Simulation summary

Within transition-state theory on r2SCAN+rVV10, the reaction O-[C4H12NSi]* + MoO2Cl2 → O-MoOCl2(O[C4H12NSi])* at a full inhibitor layer of bis(dimethylamino)dimethylsilane (bound by SiMe2(NMe2)2 + H* → SiC4H12N* + C2H7N; 2.1 per nm²) on amorphous SiO2 with 4.1 OH per nm² (1.45 nm² cell, gas at 10 Pa) (remark: not checked against measurements; one patch of a glass that a learned potential made; the product can fall back, so it assumes a further step that takes 1 s; the slab has a lower form; with estimated vibrations) is found to have a log10 of the net rate per site in s⁻¹, ignoring competing reactions (250 °C) of -11.5, a log10 of the net rate per site in s⁻¹, ignoring competing reactions (400 °C) of -11.1 and a log10 of the net rate per site in s⁻¹, ignoring competing reactions (550 °C) of -11.6.
Within transition-state theory on HSE06-D3(BJ)//r2SCAN+rVV10, the reaction O-H* + HfI4 → O-HfI3* + HI at a full inhibitor layer of trimethoxy(propyl)silane (bound by Si(nPr)(OMe)3 + H* → SiC5H13O2* + CH4O; 2.5 per nm²), less one molecule per cell, on amorphous HfO₂ film surface with an areal OH density of 6.7/nm² (surface cell area 1.19 nm², p = 10 Pa) (remark: not checked against measurements; from a constrained structure, not a true saddle; one patch of a glass that a learned potential made; the constraint may raise the top; the true top may be higher; with estimated vibrations) is found to have a log10 of the net rate per site in s⁻¹, ignoring competing reactions (150 °C) of -2.2, a log10 of the net rate per site in s⁻¹, ignoring competing reactions (250 °C) of 0.7 and a log10 of the net rate per site in s⁻¹, ignoring competing reactions (350 °C) of 2.5.
The reaction MoF5* + H2 → MoHF4* + HF on β-Si3N4(0001) with 6.0 OH and 6.0 NH per nm², carrying the product of O-H* + MoF6 → O-MoF5* + HF (surface cell area 1.50 nm², p = 10 Pa) was studied in transition-state theory on optB88-vdW//r2SCAN+rVV10 (remark: not checked against measurements; the slab has a lower form), where its log10 of the net rate per site in s⁻¹, ignoring competing reactions (150 °C) equals -15.5, its log10 of the net rate per site in s⁻¹, ignoring competing reactions (250 °C) equals -12.1, its log10 of the net rate per site in s⁻¹, ignoring competing reactions (350 °C) equals -9.8 and its log10 of the net rate per site in s⁻¹, ignoring competing reactions (450 °C) equals -8.2.
Within transition-state theory on r2SCAN+rVV10, the reaction RuCp2 → C10H9Ru* + H* (by C-H scission; RuCp2 = bis(cyclopentadienyl)ruthenium) at a full inhibitor layer of butanethiol (bound by BuSH → C4H9S* + ½ H2; 5.7 per nm²), less one molecule per cell, on bare Ru(0001) (1.57 nm² cell, gas at 10 Pa) (remark: not checked against measurements; an unconfirmed saddle; assumes that the H is carried off; with estimated vibrations) is found to have a log10 of the net rate per site in s⁻¹, ignoring competing reactions (150 °C) of -6.2, a log10 of the net rate per site in s⁻¹, ignoring competing reactions (250 °C) of -5.1 and a log10 of the net rate per site in s⁻¹, ignoring competing reactions (350 °C) of -4.3.